BeHg$_{2}$Cd$_{2}$Te$_{5}$ (#160) by PBEsol+D3(BJ) => hole conductivity effective mass (directional harmonic mean) 0.128 m_e